{"compound": "strontium orthogermanate (Sr2GeO4)", "space_group": "Pnma", "system": "element: O, temperature: 1200, vacancies: 2", "method": "PET-MAD corrected by r2SCAN, by classical dynamics", "remark": "from simulated cells that differ widely", "activation energy for O diffusion with 2% O vacancies from MD with a DFT-corrected potential [eV]": 0.98}
{"compound": "lanthanum bismuth oxide (La3Bi5O12)", "space_group": "P1", "system": "element: O, temperature: 1200, vacancies: 2", "method": "PET-MAD corrected by r2SCAN+U, by classical dynamics", "remark": "from a line fitted to a curved Arrhenius plot", "activation energy for O diffusion with 2% O vacancies from MD with a DFT-corrected potential [eV]": 0.93}
{"compound": "barium cadmium oxide (BaCdO2)", "space_group": "P3121", "system": "element: O, temperature: 1200, vacancies: 2", "method": "PET-MAD corrected by r2SCAN+U, by classical dynamics", "remark": "from a line fitted to a curved Arrhenius plot", "activation energy for O diffusion with 2% O vacancies from MD with a DFT-corrected potential [eV]": 1.32}
{"compound": "Y2CuO4", "space_group": "Cmce", "method": "PET-OMat corrected by r2SCAN+U, by classical dynamics", "activation energy for O diffusion with 2% O vacancies from MD with a DFT-corrected potential [eV]": 1.00, "log O-ion conductivity (or upper bound) at 1200 K with 2% O vacancies [log₁₀ of S/cm]": -1.06}